Computed values

## O-La glass (40 at.% La, balance O), gold-for-lanthanum substitution (Au_La), site average
HSE06 results
remark: this method missed its lab check; a learned potential made the glass; only 1 of 5 sites gave a value
vertical level position in the gap measured from EV, charge change 0 to +1: -0.16 eV
vertical CTL (0 → +1) depth from the CBM: 4.82 eV

## amorphous CaMgSi2O6, Ti on Mg's site, mean over sites
HSE06 results
remark: this method missed its lab check; a learned potential made the glass; HSE06 spreads holes too much in silica
vertical level position in the gap measured from EV, charge change -1 to 0: 2.89 eV
vertical CTL (-1 → 0) depth from the CBM: 2.84 eV

## O-Hf glass (33.3 at.% Hf, balance O), interstitial platinum (Pt_i), site average
HSE06 results
remark: this method missed its lab check; a learned potential made the glass; often inside a band
vertical level position in the gap measured from EV, charge change +3 to +4: -0.37 eV
vertical CTL (+3 → +4) depth from the CBM: 5.99 eV
vertical level position in the gap measured from EV, charge change +2 to +3: -0.09 eV
vertical CTL (+2 → +3) depth from the CBM: 5.71 eV

## amorphous SiO2, In on Si's site, mean over sites
HSE06 results
remark: this method missed its lab check; a learned potential made the glass; HSE06 spreads holes too much in silica
vertical level position in the gap measured from EV, charge change 0 to -1: 3.86 eV
vertical CTL (0 → -1) depth from the CBM: 3.64 eV
vertical level position in the gap measured from EV, charge change -1 to 0: 0.71 eV
vertical CTL (-1 → 0) depth from the CBM: 6.79 eV
vertical level position in the gap measured from EV, charge change -2 to -1: 5.75 eV
vertical CTL (-2 → -1) depth from the CBM: 1.74 eV

## amorphous Zr2Al2O7, Ta on Zr's site, mean over sites
HSE06 results
remark: this method missed its lab check; a learned potential made the glass
vertical level position in the gap measured from EV, charge change 0 to +1: 3.19 eV
vertical CTL (0 → +1) depth from the CBM: 2.08 eV
vertical level position in the gap measured from EV, charge change -1 to 0: 3.79 eV
vertical CTL (-1 → 0) depth from the CBM: 1.46 eV

## O-La-Al glass (20 at.% La and 20 at.% Al, balance O), titanium-for-aluminum substitution (Ti_Al), site average
HSE06 results
remark: this method missed its lab check; a learned potential made the glass
vertical level position in the gap measured from EV, charge change +1 to 0: 5.07 eV
vertical CTL (+1 → 0) depth from the CBM: 0.19 eV
vertical level position in the gap measured from EV, charge change 0 to +1: 1.94 eV
vertical CTL (0 → +1) depth from the CBM: 3.33 eV
vertical level position in the gap measured from EV, charge change -1 to 0: 3.44 eV
vertical CTL (-1 → 0) depth from the CBM: 1.83 eV

## O-Si-N glass (36.4 at.% Si and 18.2 at.% N, balance O), platinum-for-silicon substitution (Pt_Si), site average
HSE06 results
remark: this method missed its lab check in oxides; a learned potential made the glass; HSE06 spreads holes too much in silica
vertical level position in the gap measured from EV, charge change 0 to -1: 2.99 eV
vertical CTL (0 → -1) depth from the CBM: 2.43 eV
vertical level position in the gap measured from EV, charge change -1 to -2: 4.29 eV
vertical CTL (-1 → -2) depth from the CBM: 1.16 eV
vertical level position in the gap measured from EV, charge change -2 to -1: 2.21 eV
vertical CTL (-2 → -1) depth from the CBM: 3.24 eV

## SiN glass (atomic ratio Si:N = 42.9:57.1), zinc-for-silicon substitution (Zn_Si), site average
HSE06 results
remark: this method missed its lab check in oxides; a learned potential made the glass
vertical level position in the gap measured from EV, charge change -1 to -2: 1.89 eV
vertical CTL (-1 → -2) depth from the CBM: 2.32 eV

## O-In-Ga-Zn glass (14.3 at.% In, 14.3 at.% Ga and 14.3 at.% Zn, balance O), interstitial platinum (Pt_i), site average
HSE06 results
remark: this method missed its lab check; a learned potential made the glass; often inside a band
vertical level position in the gap measured from EV, charge change +2 to +3: -0.33 eV
vertical CTL (+2 → +3) depth from the CBM: 3.02 eV

## O-In glass (40 at.% In, balance O), iron-for-indium substitution (Fe_In), site average
HSE06 results
remark: this method missed its lab check; a learned potential made the glass; often inside a band
vertical level position in the gap measured from EV, charge change 0 to +1: 0.03 eV
vertical CTL (0 → +1) depth from the CBM: 2.12 eV

## Si-N-O glass (40 at.% N and 20 at.% O, balance Si), germanium-for-silicon substitution (Ge_Si), site average
HSE06 results
remark: this method missed its lab check in oxides; a learned potential made the glass; often inside a band
vertical level position in the gap measured from EV, charge change -1 to -2: 5.25 eV
vertical CTL (-1 → -2) depth from the CBM: -0.55 eV

## O-Hf-Si-N glass (18.2 at.% Hf, 18.2 at.% Si and 18.2 at.% N, balance O), native oxygen interstitial (O_i), site average
HSE06 results
remark: this method missed its lab check in oxides; a learned potential made the glass
vertical level position in the gap measured from EV, charge change +1 to 0: 2.67 eV
vertical CTL (+1 → 0) depth from the CBM: 1.67 eV
vertical level position in the gap measured from EV, charge change -1 to -2: 3.08 eV
vertical CTL (-1 → -2) depth from the CBM: 1.19 eV